Pnma CuSbS₂(001) covered by R3̄m RbLuSe₂(101̄4)
functional: r2SCAN+rVV10 with HSE06 band edges
valence offset (film less substrate): 0.772 eV
conduction offset (film less substrate): 1.79 eV